Simulation summary

Q: What does r2SCAN meta-GGA give for Nb3S4(11-20) [P63/m, no. 176] (S termination above Nb)?
A: The work function is 5.08 eV.

Q: What does r2SCAN meta-GGA give for Zn5Ca(10-10) [P6/mmm, no. 191] (half a plane of Zn termination above 2 Zn)?
A: The work function is 4.22 eV.

Task: estimate the r2SCAN meta-GGA result for ThCr2Si2-type Ni2PrAs2(1 0 1) (As termination above Ni).
Answer: work function 4.70 eV

Q: What does r2SCAN meta-GGA give for Rh5Eu2B4(1 1 1) [Fmmm, no. 69] (Rh termination above Eu)?
A: The work function is 3.46 eV.

Task: estimate the r2SCAN meta-GGA result for the (0001) surface of Zr6CoGa2 [P-62m] (ending in Zr3Ga2 over Zr3Co).
Answer: work function 3.32 eV

Q: What does r2SCAN meta-GGA give for InMg2N(10-10) [P63/mmc, no. 194] (In (out of Mg2In) termination above 2 Mg (out of Mg2In) and 2 N)?
A: The work function is 3.51 eV.

Q: What does r2SCAN meta-GGA give for the (001) surface of Y2FeGaC [P4/mmm] (ending in half a plane of FeGa over Y2C)?
A: The work function is 3.89 eV.

Task: estimate the r2SCAN meta-GGA result for AlPt2Sr(10-11) [R-3m, no. 166] (half a plane of Sr termination above Pt).
Answer: work function 2.82 eV

Q: What does r2SCAN meta-GGA give for Ga5W2(1 0 0) [P4/mbm, no. 127] (Ga termination above Ga and Ga)?
A: The work function is 5.03 eV.

Task: estimate the r2SCAN meta-GGA result for Mo3Nb2Ta(0 0 1) [P4/mmm, no. 123] (half a plane of Nb termination above Mo and Ta).
Answer: work function 3.53 eV

Q: What does r2SCAN meta-GGA give for Rh5SrAs2(0 1 1) [Immm, no. 71] (half a plane of Sr termination above Rh)?
A: The work function is 2.84 eV.

Q: What does r2SCAN meta-GGA give for Os3Eu2B5(2 0 -1) [C2, no. 5] (half a plane of B termination above Eu)?
A: The work function is 2.41 eV.

Task: estimate the r2SCAN meta-GGA result for Al3Ca8(1 -1 0) [P-1, no. 2] (Ca termination above Ca2Al2).
Answer: work function 3.03 eV

Q: What does r2SCAN meta-GGA give for the (10-11) surface of InGaO2 [R-3m] (ending in half a plane of In over O)?
A: The work function is 4.86 eV.

Task: estimate the r2SCAN meta-GGA result for Co23B6(1 0 0) [Fm-3m, no. 225] (half a plane of Co termination above B).
Answer: work function 4.40 eV

Task: estimate the r2SCAN meta-GGA result for the (001) surface of La3SnO3 [C2/m] (ending in O over La).
Answer: work function 1.64 eV

Q: What does r2SCAN meta-GGA give for full-Heusler PbPd2Sc(1 1 1) (Pd termination above Pb)?
A: The work function is 4.02 eV.

Q: What does r2SCAN meta-GGA give for InPr3O(1 1 1) [Pm-3m, no. 221] (O termination above Pr3In)?
A: The work function is 3.76 eV.

Q: What does r2SCAN meta-GGA give for 6H-FeBaO3(0001) [P63/mmc, no. 194] (half a plane of Fe termination above 3 O)?
A: The work function is 3.36 eV.

Task: estimate the r2SCAN+rVV10 result for Bi5Sc6Te(0 1 0) [C2/m, no. 12] (Sc2Bi2 termination above Sc2BiTe).
Answer: work function 4.03 eV

Q: What does r2SCAN meta-GGA give for CuZrSi(1 0 1) [Pnma, no. 62] (Zr2Si termination above Cu)?
A: The work function is 3.46 eV.

Task: estimate the r2SCAN meta-GGA result for Co3Ge4(1 0 0) [C2/m, no. 12] (half a plane of Co termination above Ge).
Answer: work function 4.60 eV

Task: estimate the r2SCAN meta-GGA result for InPd5P(1 0 0) [P4/mmm, no. 123] (half a plane of Pd2In termination above Pd3P).
Answer: work function 4.42 eV

Q: What does r2SCAN meta-GGA give for AgPdSrGe2(0 0 1) [I-4m2, no. 119] (Sr termination above Ge)?
A: The work function is 2.41 eV.